{"compound": "hexagonal Y-Ag-Pb compound YAgPb", "space_group": "P-62m", "system": "at the r2SCAN equilibrium geometry", "method": "r²SCAN + Boltzmann transport with a constant relaxation time", "remark": "this method missed its lab check on Hall coefficients for a constant mean free path; so anisotropic that a polycrystal's value can lie far from the mean", "weak-field ordinary Hall coefficient at 295 K with the magnetic field along the a axis [×10⁻¹⁰ m³/C]": -52.7, "ordinary part of the weak-field Hall coefficient at 295 K for H//c (R_H < 0 if electron-like) [×10⁻¹⁰ m³/C]": 198, "direction-averaged initial slope dρ_H/dB of the ordinary Hall resistivity at 295 K (negative if electron-like) [×10⁻¹⁰ m³/C]": 30.8}
{"compound": "Ba-doped monoclinic Hf₀.₅Zr₀.₅O₂ (P21/c) with Ba on 3.12% of cation sites and charge-compensating vacancies on 1.56% of O sites", "system": "lattice-matched to the polar phase's (111) plane under -1% biaxial strain, own minimum-energy orientation, cation disorder from a single Zr₁₆Hf₁₅BaO₆₃ SQS", "method": "r²SCAN+rVV10", "remark": "the monoclinic phase is strongly distorted", "volume per cation site [Å^3]": 35.11, "σ_in-plane, mean (+ tensile, − compressive) [GPa]": 0.0}
{"compound": "amorphous InGaZnO₄ surface at a coverage of 6.9 OH per nm²", "system": "Ti atom (in Cl3Ti; bonded to 3 Cl, and to 2 O of the surface) of the adsorbed product of the step O-H* + TiCl4 → O-TiCl3* + HCl, at a coverage of 0.86/nm²", "method": "PBEsol ΔSCF on r²SCAN+rVV10 geometries", "remark": "its lab check passed, but had no case like this; one small patch, and a learned potential made the glass; the surface is metastable, as it has a lower form; its calibration, in a metal, may not carry over; the product may have lower forms; less sure, as electrons probably drifted into a level that the hole pulls down; less sure for a transition metal in a compound", "Ti 2p3/2 XPS peak position on a binding-energy scale zeroed at the adsorbate-free surface's vacuum level and calibrated with one measured line [eV]": 462.23}
{"compound": "180° domain wall on the (010) plane of Pca2_1 Hf₀.₉₆₄Y₀.₀₁₈Nb₀.₀₁₈O₂", "system": "tetragonal order parameter reversed, polar layers in phase, local symmetry Pbca, one randomly generated arrangement with 168 sites", "method": "HSE06 on r²SCAN+rVV10 geometries", "remark": "not checked against measurements", "wall energy [mJ/m²]": -9}
{"compound": "neutral aqueous hydrolysis of SiH(SiH₃)₂–GeH₃ (a cluster mimicking SiGe) at the Si–Ge bond", "system": "pure water, 3 explicit water molecules added, associative alternative to the lowest pathway identified", "method": "LC-ωPBE-D3(BJ)/SMD//B3LYP-D4", "remark": "this method missed its lab check; ωB97M-V's barriers for Ge and SiGe are far above those from measured etch rates", "Gibbs free energy barrier at 25 °C (largest rise from the reactants or any preceding minimum) [kJ mol⁻¹]": 145.6}
{"compound": "decomposition of surface-bound SiHOC(CH₃)(CHC(CH₃)(O)) to adsorbed acetylacetonate and adsorbed SiH on copper (111)", "system": "acac: acetylacetonate", "method": "rev-vdW-DF2", "remark": "this method missed its lab check", "energy barrier for the surface reaction from the adsorbed initial state [eV]": 0.78}
{"compound": "gas-phase dissociative ionization e⁻ + Si(NMe2) → Si⁺ + NMe2 + 2 e⁻", "method": "ωB97M-V//ωB97X-D3(BJ)", "remark": "not checked against measurements", "minimum energy thermochemically required for the reaction at 0 K [eV]": 11.83}
{"compound": "bare Si(100), with buckled dimers (p(2×2))", "system": "Hf atom (in C9H24HfN3; bonded to 3 N, and to Si of the surface) of the adsorbed product of the step Hf(NEtMe)4 → Hf(NEtMe)3* + NEtMe*, coverage 0.85 per nm²", "method": "HSE06 ΔSCF on r²SCAN+rVV10 geometries", "remark": "not checked against measurements; the product may have lower forms; less sure, as electrons probably drifted into a level that the hole pulls down; less sure for a transition metal in a compound", "ΔBE(Hf 4f7/2) vs. Hf bonded to 4 N in Hf(NEtMe)4(g) [eV]": 0.74}
{"compound": "Al8Mo3", "space_group": "C2/m", "system": "randomly placed Al vacancies, 6.1 per 100 lattice sites, or 8% of the Al sites, atoms at rest, averaged over directions", "method": "LDA + Kubo-Greenwood on PBEsol geometries", "remark": "not checked against measurements; unreliable and perhaps mostly an artifact, as the method gives even the perfect crystal a sizable resistivity; the host has few or slow carriers, so it may be off severalfold", "residual resistivity ρ_0 [μΩ·cm]": 790, "residual resistivity per unit defect concentration [μΩ cm per % of sites]": 130}
{"compound": "wurtzite GaN with Mg on 8.33% of the cation sites and Si on 8.33% of the cation sites", "system": "stress-free, one quasi-random Ga40Mg4Si4N48 cell", "method": "r2SCAN", "remark": "the same calculation in HSE06 missed its lab check", "theoretical band gap E_g (counting any defect levels) [eV]": 2.2}
{"compound": "a-Ta₂O₅ with a surface OH coverage of 4.7 per nm²", "system": "reaction Ru(tmm)(CO)3 → Ru(tmm)(CO)2* + CO (Ru(tmm)(CO)3 = tricarbonyl(trimethylenemethane)ruthenium) at a full inhibitor layer of trimethoxy(propyl)silane (bound by Si(nPr)(OMe)3 + H* → SiC5H13O2* + CH4O; 1.6 per nm²), less one molecule per cell,, 1.27 nm² periodic slab model", "method": "optB88-vdW//r²SCAN+rVV10", "remark": "not checked against measurements; one patch of a glass that a learned potential made; the slab has a lower form", "reaction energy to the adsorbed products, relative to the separated reactants [eV]": 0.39, "net reaction energy with reactants and products at infinite separation [eV]": 0.66}
{"compound": "gas-phase dissociative ionization e⁻ + NEtMe → CH3CH2NCH2 + H⁺ + 2 e⁻", "system": "parent molecule: ethylmethylaminyl radical", "method": "CCSD(T)//ωB97X-D3(BJ)", "remark": "not checked against measurements", "minimum energy thermochemically required for the reaction at 0 K [eV]": 15.01}